* bare AlN(10-10), ordered monolayer of the thiol C11H22S (R-SH → RS* + H*, R = undec-10-enyl, H* on a surface anion), 4.32 molecules per nm², 2 per cell: r2SCAN+rVV10 on rev-vdW-DF2 geometries (remark: not checked against measurements) monolayer formation energy per molecule from the uncoated substrate and the vapor (negative values favorable) -3.95 eV
* cubic Y2O3 (No. 206), Be_i migration, path: the lowest for long-range travel, charge +2: DFT-HSE06 (remark: a rival form or path lies close; not checked against measurements) migration volume (positive if pressure raises the barrier) -5.1 Å^3, minimum ∂Em/∂ε_biax over orientations, (001) plane, tensile strain positive -46 meV/%, dE_m/dε for in-plane biaxial strain, (001) plane (ε > 0 in tension, max. over orientations) 113 meV/%, min. dE_m/dε over orientations (uniaxial stress ∥ [110], tensile ε > 0) -28 meV/%, largest (most positive) strain coefficient of the migration energy among orientations, under uniaxial tension along [110] 110 meV/%
* oxidation of the Ga–P bond in the GaP cluster model Ga(OH)2(H2O)-PH2 by H2O2 in aqueous solution, 4 extra explicit H2O, [etchant] = 1 M, multistep oxidation pathway: PBE0-D3(BJ)/SMD//B3LYP-D4 (remark: this method missed its lab check; includes the metal's uptake of water; the metal may hold too few waters) ΔG(separated reactants → product complex) at 25 °C -339.0 kJ mol⁻¹
* α-In2Se3-type Ga2SeTe2 QL, atomic order Se-Ga-Te-Ga-Te (bottom first), the polar form is the one with its fourfold metal below, in a form with one fourfold metal, as in the polar form, but sheared, on the polar form's lattice: DFT (LDA) (remark: not checked against measurements; rough, as the gap is nearly or fully closed; the gap closes away from the polar form, so it's sensitive to the k-mesh) ΔE relative to the polar phase 6.34 meV per 5-atom cell
* B4 ZnO, Al_i, q = +3, n_def = 1 × 10²⁰ cm⁻³, no scattering by free carriers: r2SCAN + T-matrix and Boltzmann transport (remark: this method missed its lab check on dopants that give free carriers; the defect's scattering is probably a little low; the longest shear waves are probably too slow; rough, as an atom is too loosely held to be harmonic; its structure depends on the supercell's size) avg. phonon-defect scattering rate (ΔIFC only, f = 0.5 THz) 0.31 ns⁻¹, avg. phonon-defect scattering rate (ΔIFC only, f = 1 THz) 7.0 ns⁻¹
* N2H4 adsorbed on Ir(111) precovered with 1.2 (EtCp) per nm², 1.61 nm² cell: optB88-vdW//rev-vdW-DF2 (remark: the same calculation in rev-vdW-DF2 missed its lab check on clean surfaces; the clean surface's cell may differ in width) weakening of adsorption relative to the clean surface (positive if weaker) 0.26 eV
* amorphous In-Ga oxide (In:Ga = 1:5), O atom (bonded to 3 Ga; 3.80 Å from the defect) at an O vacancy (charge 0; the missing O was bonded to 1 In and 2 Ga; nearest metals Ga at 1.6 Å, Ga at 2.1 Å, In at 2.2 Å, Ga at 3.0 Å and Ga at 3.3 Å): LAK on r2SCAN geometries (remark: such values missed their lab check; a learned potential made the glass) electric quadrupole coupling constant C_Q of the O-17 nucleus 4.48 MHz
* hydroxyl-covered (0001) face of alpha-Al2O3 with 15.3 bridged OH groups/nm², band of the O-H stretch of hydrogen-bonded OH bonded to two Al (the higher in wavenumber of 2 such; one mode per cell) at the reacting site before the step O-H* + O-HfCl3* → (O)2HfCl2* + HCl (earlier: HfCl4 binds at O-H and loses Cl as HCl), 1.4 nm² per periodic cell: rev-vdW-DF2 (remark: not checked against measurements) infrared band strength per cell for out-of-plane polarisation 62 km/mol